Simulation summary

compound	space group	system	theory	remark	result
RbMgSb	P4/nmm, tetragonal	-	GGA-PBEsol	doubtful	static permittivity 12.5
Ga2AlPAs2	P3m1, trigonal	-	SevenNet-l3i5 (machine-learned potential)	-	shear modulus (Hill average) 33.30 GPa; Young's modulus (Hill average) 85.68 GPa; elastic constant C11 117.8 GPa; elastic constant C12 46.34 GPa; elastic constant C13 36.12 GPa; elastic constant C33 129.2 GPa
TaRh2Al	P4/mmm	-	rSCAN	-	density of states within about 0.4 eV of the Fermi level 0.489 states/eV per atom
PdNb2S4Se2	C2/m, monoclinic	-	HSE06+D3(BJ)	-	volume 18.7 Å³/atom
SrPbC4N4S4	C2, monoclinic	constrained to the BaPbC4N4S4 lattice	HSE	-	lowest optical phonon at the zone centre (negative if imaginary) 38.32 cm⁻¹
InAl2P2Sb	I-4m2	at 2 GPa	r²SCAN	-	change in volume -2.669 %
ordered Ga0.25Al0.75N	I-42m, tetragonal	-	PET-OMAD-S (machine-learned potential)	-	shear modulus (Hill average) 110.5 GPa; Young's modulus (Hill average) 278.0 GPa; elastic constant C11 277.9 GPa; elastic constant C12 147.7 GPa; elastic constant C13 148.0 GPa; elastic constant C33 278.7 GPa
ordered Hf0.5Zr0.5CoAs	P-4m2, tetragonal	-	BEEF-vdW	-	volume 16.6 Å³/atom
Ti4ZnInN2	P-6m2, hexagonal	under uniaxial strain of -3% in the [1-100] direction	PET-MAD-S 1.6 (machine-learned potential)	-	energy relative to the unstrained cell 9.008 meV/atom; uniaxial stress, positive in tension -7.095 GPa
SrSn5	P6/mmm, hexagonal	-	SOGGA11	-	energy of formation -0.42 eV/atom
ordered Cs1.5Rb0.5LiP	Pm, monoclinic	under uniaxial strain of -3% in the [100] direction	GGA-PBEsol	-	volume 32.7 Å³/atom
MgGa2As2O7	R32, rhombohedral	-	r²SCAN	-	mean electron mass 1.64 m_e
ordered In0.25Ga0.75SbSe	Cm, monoclinic	-	r2SCAN+D3(BJ)	-	mean distance from In to its 4 nearest neighbours 2.671 Å; mean distance from Ga to its 4 nearest neighbours 2.518 Å
SrMgCu2Zn2	P-3m1	-	r²SCAN	-	density of states within about 0.2 eV of the Fermi level 0.428 states/eV per atom
ordered Cs0.2Na0.8H	C2/m, monoclinic	-	r²SCAN	-	hole mass (harmonic mean over directions) 1.448 m_e; highest zone-centre vibration of the computed cell 994.2 cm⁻¹
L10 MnAl	-	under uniaxial strain of +1% in the [100] direction	GGA-PBEsol	without LO-TO splitting	top optical phonon 343 cm-1